Computed values

At the r²SCAN level, WTiN (C2/m, no. 12) (with the lattice vectors of WMoN) shows a density of states within about 0.2 eV of the Fermi energy of 0.634 states/eV per atom, an orientationally averaged unscreened plasma frequency of 3.110 eV and a directionally averaged resistivity–mean free path product of 14.85 10⁻¹⁶ Ω m².